When the (100) Al3 Ni2 Ru1 surface (space group Cmmm) (6.1 Å thick) is calculated with r2SCAN, the average DOS within approximately ±0.2 eV of the Fermi level is 0.589 states/eV per atom.
We ran r2SCAN on the (001) facet of tetrapalladium sulfide (Pd4S) (space group P-421c) (11.1 Å thick) and found that its average DOS within approximately ±0.2 eV of the Fermi level is 0.546 states/eV per atom.
We ran PBE on the (11-20) Co1 Ni1 Pt2 Si2 surface (space group R3m) (7.7 Å thick) and found that its average DOS within approximately ±0.2 eV of the Fermi level is 0.701 states/eV per atom.
When the (110) surface of B2 AlPt (space group Pm-3m) (8.7 Å film) is calculated with PBEsol, the average DOS within approximately ±0.2 eV of the Fermi level is 0.393 states/eV per atom.
When the (11-20) C2 Ta1 V1 surface (space group R-3m) (7.7 Å thick) is calculated with PBEsol, the average DOS within approximately ±0.2 eV of the Fermi level is 0.649 states/eV per atom.
When the (10-10) surface of Zr2NbN3 (space group P-3m1) (8.3 Å film) is calculated with PBE, the average DOS within approximately ±0.2 eV of the Fermi level is 0.546 states/eV per atom.
When elemental silver (Ag) (space group R-3m) is calculated with rev-vdW-DF2, the average DOS within approximately ±0.2 eV of the Fermi level is 0.276 states/eV per atom and the avg. Fermi velocity vF is 13.52 10⁵ m/s.
We ran PW91 on the (11-20) surface of MoIr (space group P-6m2) (8.3 Å film) and found that its average DOS within approximately ±0.2 eV of the Fermi level is 1.089 states/eV per atom.
When Al4 Cu1 Ru1 (space group I422) is calculated with PBEsol, the average DOS within approximately ±0.2 eV of the Fermi level is 0.493 states/eV per atom.
When the (10-10) surface of Mn3FeTe4 (space group P-3m1) (7.1 Å film) is calculated with PBEsol, the average DOS within approximately ±0.2 eV of the Fermi level is 0.819 states/eV per atom, the spin polarization near the Fermi level is 0.12 % and the maximum spin magnetic moment on a single atom is 3.637 μB.
We ran PBEsol on the (110) half-Heusler MgPtSb surface (4.5 Å thick) and found that its average DOS within approximately ±0.2 eV of the Fermi level is 0.590 states/eV per atom.
When the (100) Co1 Ge1 Ni1 Si1 surface (space group P21) (13.5 Å thick) is calculated with PBEsol, the average DOS within approximately ±0.2 eV of the Fermi level is 0.431 states/eV per atom.
When the (11-20) Co1 Mn1 surface (space group P-6m2) (7.3 Å thick) is calculated with PBEsol (remark: doubtful), the average DOS within approximately ±0.2 eV of the Fermi level is 1.379 states/eV per atom, the spin polarization near the Fermi level is -3.35 % and the maximum spin magnetic moment on a single atom is 3.405 μB.
We ran PBE on the (11-20) Na1 S2 Sn1 surface (space group R-3m) (3.8 Å thick) and found that its average DOS within approximately ±0.2 eV of the Fermi level is 0.568 states/eV per atom.
When cobalt monophosphide (CoP) (space group Pnma) is calculated with PBEsol, the average DOS within approximately ±0.2 eV of the Fermi level is 0.503 states/eV per atom.
We ran BLYP on the (100) monoclinic cobalt monogermanide surface (11.6 Å thick) and found that its average DOS within approximately ±0.2 eV of the Fermi level is 0.743 states/eV per atom.
When the (001) Ir1 Si2 Ti1 surface (space group P21/m) (6.0 Å thick) is calculated with LDA, the average DOS within approximately ±0.2 eV of the Fermi level is 0.830 states/eV per atom.
When Cu1 O2 Zn1 (space group Pmma) is calculated with PBEsol, the average DOS within approximately ±0.2 eV of the Fermi level is 0.367 states/eV per atom.
When the (10-10) surface of MgYAg (space group P-62m) (6.5 Å film) is calculated with optB88-vdW (remark: doubtful), the average DOS within approximately ±0.2 eV of the Fermi level is 1.089 states/eV per atom.
When Mo1 Re1 Se4 (space group Cm) is calculated with revPBE, the average DOS within approximately ±0.2 eV of the Fermi level is 0.414 states/eV per atom.
When Ba1 Ni1 S2 (space group P4/nmm) is calculated with LDA, the average DOS within approximately ±0.2 eV of the Fermi level is 0.462 states/eV per atom.
We ran PBE on the (11-20) Au1 Ge1 Y1 surface (space group P63mc) (6.7 Å thick) and found that its average DOS within approximately ±0.2 eV of the Fermi level is 0.625 states/eV per atom.
We ran LDA on the (001) H4 Li4 Rh1 surface (space group I4/m) (4.1 Å thick) and found that its average DOS within approximately ±0.2 eV of the Fermi level is 0.234 states/eV per atom.
We ran revPBE on the (010) ordered Ta0.5Nb0.5As0.5P0.5 surface (space group Imm2) (6.8 Å thick) and found that its average DOS within approximately ±0.2 eV of the Fermi level is 0.586 states/eV per atom.
When a two-dimensional structure of orthorhombic tungsten telluride (2-layer) is calculated with r²SCAN+rVV10 (remark: doubtful: the average over energy may be far from the value at the Fermi level itself, and can even change the other way), the average DOS within approximately ±0.2 eV of the Fermi level is 0.156 states/eV per atom.
When a two-dimensional structure of 1T-titanium(IV) selenide (space group P-3m1) (2-layer) is calculated with PBEsol, the average DOS within approximately ±0.2 eV of the Fermi level is 0.290 states/eV per atom.
We ran r2SCAN on a film, in (001) orientation, of Ag1 Mg2 (thickness ~10 Å, Zn replacing the outermost Mg atoms) (remark: doubtful) and found that its average DOS within approximately ±0.2 eV of the Fermi level is 0.280 states/eV per atom.
We ran WC on the (101) ThCr2Si2-type SrCo2P2 surface (3.5 Å thick) (remark: doubtful) and found that its average DOS within approximately ±0.2 eV of the Fermi level is 0.754 states/eV per atom and its spin polarization near the Fermi level is -44.97 %.
We ran r2SCAN on the (10-10) Cr1 P1 Ti1 surface (space group P-62m) (5.5 Å thick) (remark: doubtful) and found that its average DOS within approximately ±0.2 eV of the Fermi level is 0.890 states/eV per atom.
We ran PW91 on the (110) face-centered cubic gold surface (8.7 Å thick) and found that its average DOS within approximately ±0.2 eV of the Fermi level is 0.320 states/eV per atom.
We ran PBEsol on the (10-11) Al2 Mg1 surface (space group P-3m1) (7.6 Å thick) and found that its average DOS within approximately ±0.2 eV of the Fermi level is 0.430 states/eV per atom.
When the (110) Co1 Fe1 Ni1 Pt1 surface (space group P4mm) (5.5 Å thick) is calculated with r2SCAN, the average DOS within approximately ±0.2 eV of the Fermi level is 0.728 states/eV per atom, the spin polarization near the Fermi level is -55.52 % and the maximum spin magnetic moment on a single atom is 3.229 μB.